First-principles data

Compound	Case	Functional	Remark	Result
MeNH2 adsorbed on amorphous SiO2 with 4.1 OH per nm²	0.69 intact molecules per nm²	r²SCAN+rVV10	one small patch, and a learned potential made the glass; the surface is metastable, as it has a lower form	minimum H-bond length, surface O-H···N (H···acceptor distance) 1.47 Å; largest C-N bond length change upon adsorption 0.010 Å; largest C-H bond length change upon adsorption -0.006 Å; largest N-H bond length change upon adsorption 0.006 Å
tBuNHNH2 adsorbed on hydroxylated α-Al2O3(0001), with 15.3 bridging OH per nm²	0.73 intact molecules per nm²	r²SCAN+rVV10	-	minimum H-bond length, surface O-H···N (H···acceptor distance) 1.85 Å; largest N-H bond length change upon adsorption 0.013 Å